Computed values

Cu15Si4 [I-43d, cubic] was studied in r2SCAN meta-GGA, where its mean on site force constant (Cu) equals 112 N/m and its mean on site force constant (Si) equals 140 N/m. monoclinic iron germanide was studied in r2SCAN meta-GGA, where its formation energy equals 0.0 eV/atom. YAlTiO5 [Pbam] was studied in r2SCAN meta-GGA, where its volume equals 11 Å³/atom. Within r2SCAN meta-GGA, Ca2Al2O5 (dicalcium aluminate) [Ima2, orthorhombic] is found to have a spontaneous polarisation of 37.4 μC/cm², a switching barrier upper bound of 96.5 meV/atom, a polar well depth upper bound of 96.5 meV/atom, an ideal switching field upper bound of 58.3 MV/cm and a non-polar reference's energy above the crystal of 96.5 meV/atom. Cu3Te2O6Br2 [C2/m, monoclinic] was studied in r2SCAN+rVV10, where its nearest neighbours (Te–O) equals 1.84 Å, its nearest neighbours (Cu–O) equals 1.90 Å and its nearest neighbours (Cu–Br) equals 2.44 Å. Within HSE06 hybrid DFT, Cu2AgSiF8 [P-1, triclinic] is found to have an electronic permittivity of 3.50, a refractive index of 1.87, a birefringence of 0.840, a reflectance below the gap of 0.092 and an electronic polarisability of 16.0 Å³ per formula unit. Within r2SCAN+U and HSE06, FeSeO3F [P21/c, monoclinic] is found to have an electronic permittivity of 3.76, an ionic permittivity of 6.73, a refractive index of 1.94, a birefringence of 0.204, a reflectance below the gap of 0.102 and an electronic polarisability of 8.87 Å³ per formula unit. Within r2SCAN+U and HSE06, CoMg2F6 [R3, rhombohedral] is found to have a highest polar longitudinal frequency of 595 cm-1. Within PBEsol with spin–orbit coupling, LaPdAu4 [P-6m2] is found to have an electron phonon coupling lambda of 0.40, a three lowest branches share of lambda of 44 %, a superconducting temperature of 0.12 K, a superconducting temperature anisotropic of 0.14 K, a superconducting temperature by McMillan's formula of 0.13 K and a superconducting temperature by Allen and Dynes formula of 0.14 K. Mn2Ba2Sb2O [P63/mmc, hexagonal] (T = 600 K) was studied in r2SCAN+rVV10, where its lattice thermal conductivity within one 100 nm grain (a) equals 1.8 W/(m K), its lattice thermal conductivity within one 100 nm grain (b) equals 1.8 W/(m K) and its lattice thermal conductivity within one 100 nm grain (c) equals 1.3 W/(m K). Holes in LuN [Fm-3m] was studied in r2SCAN with spin–orbit coupling (remark: The undoped crystal's own electrons and holes change the coefficient by 10 μV/K or more up to 10¹⁹ per cm³ at 300 K, up to 10²⁰ at 600 K and up to 10²⁰ at 900 K, and the second set's often at heavier doping and lower temperature too. Those values, of which some even have their sign reversed, hang on the gap, and on giving electrons and holes the same relaxation time. r2SCAN usually makes a gap too narrow), where its Seebeck coefficient at 900 K (doping 1e+18 per cm³) equals -85 μV/K, its Seebeck coefficient at 900 K (doping 1e+19 per cm³) equals -55 μV/K, its Seebeck coefficient at 900 K (doping 1e+20 per cm³) equals 160 μV/K and its Seebeck coefficient at 900 K (doping 1e+21 per cm³) equals 106 μV/K. Within r2SCAN meta-GGA, Ru3Hf2Sb2 [R3m, rhombohedral] is found to have a rms displacement along one axis at 0 K (Hf) of 0.028 Å, a rms displacement along one axis at 0 K (Ru) of 0.032 Å and a rms displacement along one axis at 0 K (Sb) of 0.031 Å. Within r2SCAN with spin–orbit coupling, holes in the valence band of Y3PO3 [C2/m, monoclinic] is found to have a Seebeck coefficient at 300 K (doping 1e+18 per cm³) of 561 μV/K, a Seebeck coefficient at 300 K (doping 1e+19 per cm³) of 363 μV/K, a Seebeck coefficient at 300 K (doping 1e+20 per cm³) of 174 μV/K and a Seebeck coefficient at 300 K (doping 1e+21 per cm³) of 50 μV/K. Ba2SiTe2Se2 [P21/m, monoclinic] was studied in r2SCAN+rVV10, where its rms displacement at 298 K (Ba, a) equals 0.134 Å, its rms displacement at 298 K (Ba, b) equals 0.126 Å, its rms displacement at 298 K (Ba, c) equals 0.112 Å, its rms displacement at 298 K (Si, a) equals 0.111 Å, its rms displacement at 298 K (Si, b) equals 0.106 Å and its rms displacement at 298 K (Si, c) equals 0.112 Å. Ho2Au2In [P4/mbm] was studied in r2SCAN meta-GGA, where its electron phonon coupling lambda equals 0.54, its three lowest branches share of lambda equals 30 %, its superconducting temperature without 4f moments equals 0.74 K, its superconducting temperature anisotropic without 4f moments equals 1.0 K, its superconducting temperature by McMillan's formula without 4f moments equals 0.88 K and its superconducting temperature by Allen and Dynes formula without 4f moments equals 0.90 K. Within PBEsol with spin–orbit coupling, InPt5Si [P4/mmm, tetragonal] is found to have a plasma energy (a) of 4.1 eV and a plasma energy (c) of 3.2 eV.